Simulation summary

formula  space group  theory  states at Fermi level with spin-orbit coupling [per eV per atom]
Sr2Pt4Ga3Al  P-4m2  DFT (r2SCAN)  0.50